Computed values

GaAlAs2 (P-4m2) with Zn on 6.25% of the Ga sites (6.8×10²⁰ cm⁻³), ordered alloy, periodic array of neutral dopants, at the undoped r2SCAN lattice, no spin-orbit coupling by r2SCAN (remark: the same calculation in HSE06 missed its lab check) -> shift of the absorption onset to higher energy on adding as many holes to the rigid bands of the undoped host 0.266 eV, optical m* (undoped host, RBA, same hole density p) 0.484 mₑ, unscreened plasma energy of the undoped host in the rigid-band approximation at the same hole concentration 1.40 eV